[G0W0@ωB97X-D3(BJ)//ωB97X-D3(BJ)] gaseous GeH(OH)3, name: trihydroxygermane: negative of the energy of occupied level 7 relative to vacuum, counted from the highest, degenerate levels grouped = 17.4 eV, negative of the energy of occupied level 8 relative to vacuum, counted from the highest, degenerate levels grouped = 19.8 eV
[RPBE] indium(III) oxide [Ia3̄], bixbyite, tensile strain along [110] with the remaining stresses zero: true axial stress σt under 13.8% tensile strain = 11.7 GPa, true axial stress σt under 14.4% tensile strain = 11.6 GPa, true axial stress σt under 15% tensile strain = 11.1 GPa
[r²SCAN] amorphous In-Ga-Zn-O (In:Ga:Zn = 3:1:2), Zn atom (bonded to 4 O; 3.22 Å from the defect) at interstitial H (charge +1; as a hydroxyl; nearest metals In at 2.4 Å, In at 2.4 Å, Ga at 2.4 Å, Zn at 2.6 Å and Zn at 3.2 Å) (remark: not checked against measurements; a learned potential made the glass; without the cell's charged background, about 0.2 eV higher per unit of positive charge; with the core hole its sign may differ): initial-state zinc 1s core-electron binding energy minus its mean value in the film without defects = -0.12 eV, initial-state Zn 1s core-level shift (CLS) from the same atom's binding energy in the pristine structure = 0.08 eV
[r2SCAN+rVV10] hydroxylated (1̄11) face of monoclinic-phase HfO₂ with singly coordinated OH at 2.3 nm⁻² and bridging OH at 2.3 nm⁻², band of the symmetric Al-C stretch of CH2 bonded to Al and C (mixed with the Hf-O stretch of OH bonded to Al and Hf; one mode per cell) at the reacting site after the step O-H* + AlEt3 → O-AlEt2* + C2H6, in-plane cell area of 1.3 nm² (remark: the product may have lower forms): average length of the bonds undergoing the stretching vibration = 1.998 angstrom, Cartesian force constant of the bonded pair projected onto the bond axis = 9.9 eV/Å², fraction of the band's vibrational character from the assigned motion = 51 %
[r²SCAN] corundum (aluminum oxide), interstitial hydrogen atom complexed with fluorine on the oxygen site, total magnetic moment 0 μB for q = +2 and 1 μB for q = +1, metastable configuration at q = +2 (remark: one charge is never the lowest (negative U); the pair isn't bound at some charges; one vibration describes it poorly; such values missed their lab check): Huang–Rhys factor in charge state +2, starting from the geometry of charge state +1 = 32, effective phonon energy ħΩ in charge state +2, along the +2/+1 configuration coordinate = 133 meV, effective phonon energy ħΩ in charge state +1, along the +2/+1 configuration coordinate = 70 meV
[RPBE] regular Si-O bond near the interface of HfSiO₄ on Si(001), 0.1 Å into the Si from interface 1, the upper (001) face of Si against HfSiO4, total charge 0, reaction: among the atoms of Si-O + H2O, a step that breaks O-H and forms Si-O and O-H (remark: one path at one site in one model; not checked against measurements): EIS − E(site⁰) − E(H₂O, gas) = 0.66 eV, EFS relative to neutral site + H₂O(g) = 1.75 eV
[r2SCAN-D4//ωB97X-D3(BJ)] reaction of RhCl(PF₃)₂ with SiHCl₃ to form Rh(SiCl₃)(PF₃)₂ and HCl in the gas phase (remark: not checked against measurements): enthalpy of the singlet transition state for step 1 of 2 relative to the separated reactants at 298 K = -62.6 kJ mol⁻¹
[rev-vdW-DF2] Pt adatom on bare NiAl(110) (remark: the same calculation in r2SCAN+rVV10 missed its lab check on barriers): adatom migration barrier for hopping in the most favorable direction = 0.487 eV